amorphous Al3O3N, reaction Al-O + HBr → Al-Br + H-O of one molecule with one Al-O bond, at one 1.76 Å bond picked as typical, with the attacked Al bonded to 2 O and 2 N, and the leaving O to 3 Al at angles of 93° and 137° to the bond / r2SCAN+rVV10 (remark: a learned potential made the glass; other bonds change too; the attacked bond doesn't fully break) / zero-point correction to the transition-state energy (relative to the free gas and the empty glass): 0.04 eV / zero-point correction to the reaction energy (from the free gas and the empty glass): 0.17 eV
CF4(ads) → CF3(ads) + F(ads) on the Ir(100) surface / RPBE//rev-vdW-DF2 / activation barrier from the adsorbed reactant: 2.07 eV / energy of the transition state relative to the gas-phase reactant: 2.14 eV
GaN(0001) with 0.75 ML OH and 0.25 ML H2O together capping every top Ga atom, C atom (in C2H6In; bonded to 3 H and In; one of 2 alike) of the adsorbed product of the step O-H* + InMe3 → O-InMe2* + CH4, adsorbed at an areal density of 0.95/nm² / PBEsol ΔSCF on r2SCAN+rVV10 geometries (remark: its lab check passed, but had no case like this; the slab has an unscreened polarization field; the surface is metastable, as it has a lower form; the slab's own field lowers the top's lines by roughly 0.2 eV against the substrate's; the product may have lower forms) / core-level C 1s binding energy (from the vacuum level of the adsorbate-free surface, calibrated to one measured line): 288.66 eV
A-type lanthana, Bi substitutional on La (Bi(La)), charge +1, spin 1/2, about C3v symmetry, nucleus: La with 7 O at 2.37 to 2.77 Å, 4.67 Å from the atom with the most spin, mean of 3 alike / r2SCAN on HSE06 geometries (remark: this charge is never the stable one; the isotropic part lacks core polarization) / isotropic ¹³⁹La hyperfine coupling a: 13.1 MHz / axial ¹³⁹La hyperfine coupling b (A∥ = a + 2b): 0.73 MHz
wurtzite aluminum nitride (space group P63mc, No. 186), complex formed by an O substitutional on N and an O substitutional on N (O(N)–O(N)), charge +1, spin 1/2, about Cs symmetry, nucleus: N with 4 Al at 1.88 to 1.89 Å, 1.88 Å from the atom with the most spin / DFT-HSE06 (remark: this charge is never the stable one) / principal ¹⁴N hyperfine value (smallest in size): 25.2 MHz / principal ¹⁴N hyperfine value (middle in size): 25.5 MHz / principal ¹⁴N hyperfine value (largest in size): 31.0 MHz / core-polarization part of the isotropic ¹⁴N hyperfine coupling: -1.25 MHz
(101) surface of α-cristobalite SiO2 with 4.9 Q³ silanols/nm², band of the O-H stretch of OH bonded to Sn (3 modes per cell) at the reacting site before the step Sn-O-H* + HfCl4 → Sn-O-HfCl3* + HCl (earlier: SnCl4 binds at O-H and loses Cl as HCl, then H2O replaces the grafted group's Cl with OH, releasing HCl (three times)), 1.6 nm² per periodic cell / r2SCAN+rVV10 (remark: such values missed their lab check in r2SCAN+rVV10) / harmonic wavenumber of the band's lowest mode: 3760 cm-1 / harmonic wavenumber of the band's highest mode: 3801 cm-1
the reaction Al(CH3)2BrCl* → Al(CH3)2Br* + Cl* on Al-terminated D023-ZrAl3(110) / r2SCAN+rVV10//rev-vdW-DF2 (remark: the same calculation in rev-vdW-DF2 missed its lab check) / activation barrier from the adsorbed reactant: 0.54 eV
clean Al(111) + 4.8 F/nm², recoil ejection of AlF from the surface, recoil of 5.486 eV along the outward normal given to the entire AlF group with the ligands it shares with neighbours, 8 Al–Al and 1 F–Al surface bonds, Al 4.36 Å beneath the top atom, cell area 0.83 nm², 0 K, one trajectory / r2SCAN molecular dynamics / gain in potential energy (at 12.57 fs): 0.76 eV / gain in potential energy (at 25 fs): 1.85 eV / gain in potential energy (at 38.59 fs): 2.42 eV / gain in potential energy (at 59.81 fs): 2.87 eV / gain in potential energy (at 88.81 fs): 4.02 eV / gain in potential energy (at 118.23 fs): 4.37 eV
zinc blende indium(III) phosphide (space group F-43m, No. 216), Sr substitutional on In (Sr(In)), [defect] = 1×10²⁰ cm⁻³, q = -1, ignoring scattering from mobile carriers / PBEsol (partly with r2SCAN force constants) + T-matrix and Boltzmann transport (remark: the same calculation in r2SCAN missed its lab check on dopants that give free carriers) / lattice thermal conductivity at 300 K (with only the defect's mass change): 43.7 W/(m K)
pristine W(110), C atom (bonded to 3 H and Si; one of 3 alike) of intact adsorbed SiMe3(NEt2), adsorbed at an areal density of 0.88/nm² / RPBE ΔSCF on r2SCAN+rVV10 geometries (remark: not checked against measurements) / core-level C 1s binding-energy shift (relative to C bonded to 3 H and Si in gaseous SiMe3(NEt2), after adding the adsorbate-free surface's work function): -0.69 eV
RhF adsorbed on Zn-precovered Rh(111) with 11.9 Zn atoms per nm², slab cell with a surface area of 1.01 nm² / rev-vdW-DF2 / shortest bond from adsorbate Rh to surface Zn: 2.58 Å / shortest bond from adsorbate Rh to surface Rh: 2.65 Å / shortest bond from adsorbate F to surface Zn: 1.97 Å / Rh-F bond length within the adsorbate: 2.16 Å
H_i defect in amorphous In-Ga-Zn oxide, cation ratio In:Ga:Zn = 2:1:1, 171-atom supercell, sample 6 / HSE06 + transition-state theory with r2SCAN prefactors (remark: a learned potential made the glass; the activation energy is too high, to judge by measurements) / log10 of the defect's diffusivity in cm²/s (charge +1, at 100 °C): -17.0
C dangling bond (backed by three C, a C on a Si site of the top layer) with added NH2 near the interface of SiO2 on the polar faces of 4H-SiC (model 4), 1.1 Å deep in 4H-SiC, interface 1, Si-face (0001) 4H-SiC/SiO2 / HISS (remark: one site in one model; the site was built around H, so may be tight; a lower structure may be missing; the defect moves or rebonds away from this site; its depth differs with its charge; not checked against measurements) / binding energy (positive if bound) relative to a free NH2 radical (charge +1 before and after): 2.59 eV / binding energy (positive if bound) relative to a free NH2 radical (Fermi level at the VBM of 4H-SiC): 2.59 eV
bare MgO(100), F atom (bonded to C; F-C 1.31 Å; one of 2 alike) of intact adsorbed hexafluorobutadiene, coverage 0.71 per nm² / r2SCAN+rVV10 (remark: at best metastable, as a reacted form is lower) / height above the adsorbate-free surface's top heavy atom: 5.4 Å
sapphire (aluminum oxide), complex formed by a Zn substitutional on Al and an Y substitutional on Al (Zn(Al)–Y(Al)), charge 0, spin 1/2, about C1 symmetry, nucleus: Al with 6 O at 1.84 to 1.98 Å, 1.87 Å from the atom with the most spin / DFT-HSE06 (remark: the isotropic part lacks core polarization) / principal ²⁷Al hyperfine value (smallest in size): -17.5 MHz / principal ²⁷Al hyperfine value (middle in size): -20.0 MHz / principal ²⁷Al hyperfine value (largest in size): -20.7 MHz
amorphous Si2N2O surface with 1.7 NH2/nm², 3.4 OH/nm² and 3.4 NH/nm², etch step (*O)SiF3 + HF(g) + HF(g) → *OH + HF(g) + SiF4(g) (HF breaking the last Si-O back bond, with a second HF as the proton's relay; once the site has reacted with 2 HF; the site also has a dative bond to *NH2), at the Si initially bonded to F at 1.64, 1.64 and 1.67 Å, N at 1.75 Å and O at 1.77 Å, breaking its 1.77 Å bond, 1.18 nm² cell / r2SCAN+rVV10 (remark: its edge-sharing tetrahedra may be unusually reactive; one patch of a glass that a learned potential made; one site of one small amorphous model; the reference surface relaxed to a lower form; the surface is metastable, as it has a lower form) / highest occupied level of the slab (after the step, with any gaseous product gone, relative to vacuum): -5.26 eV / lowest unoccupied level of the slab (after the step, with any gaseous product gone, relative to vacuum): -0.99 eV / change in the cell's outward dipole (after the step, with any gaseous product gone, from the surface before the step): 0.55 e Å
IrSi (space group Pnma), Pt migration by the vacancy mechanism, on Si's site, paired with a vacancy of Si, axes b < a < c / optB86b-vdW on r2SCAN geometries (remark: not checked against measurements; an upper bound; activation energies built on it missed their lab check) / migration barrier (along [010]): 0.76 eV / upper bound on the migration barrier (in all three dimensions): 1.81 eV / top of the highest hop in which the guest moves (above the lowest guest-vacancy pair): 0.15 eV
bare rutile TiO2(110), ligand transfer O* + Htfac → O-H* + tfac* (tfac = trifluoroacetylacetonate), which hands tfac to a top Ti atom (originally bonded to 5 O), 1.15 nm² cell / HSE06-D3(BJ)//r2SCAN+rVV10 (remark: not checked against measurements; sensitive to the slab's thickness; the barrier may be largely the molecule's release from another site) / activation barrier (from the adsorbed state): 0.24 eV / transition-state energy (relative to the separated reactants): -1.20 eV / reverse barrier: 1.00 eV / overall barrier (largest rise from any state to a later one): 0.24 eV
one Sr interstitial in carbon-doped oxide (SiCOH) with a methyl-to-Si ratio of 1/3, average of the lowest-energy sites of the cells / PBEsol on r2SCAN geometries (remark: not checked against measurements; the glass is a bond-switching model) / transition level above valence band (+2/0): 3.42 eV
acid hydrolysis of the Si–N bond in the silicon nitride cluster model Si(NH2)2(OH)-NHSiH3 by H3O⁺ in aqueous solution, 1 additional explicit water molecule(s), etchant 1 mol/L, associative pathway / B3LYP-D4/C-PCM (remark: this method missed its lab check; probably overstates the barrier, as another protonated group would leave first; with so few waters the barrier may be far off; ωB97M-V's Si-N barriers are far below those from measured etch rates) / Gibbs energy rise at 25 °C (between the two points that set ωB97M-V's barrier): 89.3 kJ/mol
wet-etch step in which H3PO4 in water breaks the Si-O bond of the SiO2 cluster model Si(OH)2F-OSiH3, explicit solvation by 2 further H2O, 1 mol dm⁻³ etchant, by an associative mechanism / LC-ωPBE-D3(BJ)/SMD//B3LYP-D4 (remark: this method missed its lab check; in ωB97M-V/SMD it lies below a neighboring minimum, so is no barrier from that side) / Gibbs energy of the third transition state relative to the separated reactants (Si-O breaks, 25 °C): 48.9 kJ/mol
Hf(NH3)I4* → Hf(NH3)I3* + I* on Hf/N-terminated HfN(100) / r2SCAN+rVV10//rev-vdW-DF2 (remark: this method puts whole depositions too far uphill) / reaction energy (each species adsorbed separately): 0.30 eV
pristine Au(111), ordered monolayer of the carboxylic acid C8H8O2 (R-COOH → RCOO* + ½ H2, R = benzyl) / r2SCAN+rVV10 on rev-vdW-DF2 geometries (remark: not checked against measurements; without the herringbone reconstruction; a small difference, which magnifies errors) / reaction energy per added molecule (on going from 3.43 to 3.92 per nm², negative if favourable): -0.1 eV / reaction energy per added molecule (on going from 3.92 to 4.58 per nm², negative if favourable): 0.5 eV
gaseous AlH2(OH), name: dihydrido(hydroxo)aluminium / binary-encounter-Bethe (BEB) theory on G0W0 levels//ωB97X-D3(BJ) (remark: not checked against measurements) / electron energy at the peak of the ionization cross section: 72 eV